- VCl$_{3}$ (space group C2/m): r2SCAN+D3(BJ) E$_{form}$ -1.66 eV/atom; vs experiment: VCl3 (R-3): formation enthalpy -143 kcal/mol (298 K)
- Y2O2BrI (space group P4mm), neutral Br vacancy, 48-atom cell, from the pure elements: vdW-DF2 (remark: doubtful: it includes the strain energy of another functional's geometry) ΔE$_{f}$ 4.40 eV